Computed values

1. ZrCuSiAs-type LaMnAsO [P4/nmm]: r²SCAN B<sub>0</sub> 73 GPa
2. Ca5BiP2 [I4/mcm]: r2SCAN+rVV10 B<sub>0</sub> 44 GPa